| Formula | Space group | Theory | Density of states at the Fermi level [per eV per atom] |
|---|---|---|---|
| strontium manganese ruthenium oxide Sr₃Mn₂RuO₉ | P3̄m1, no. 164 | r2SCAN+U | 0.095 |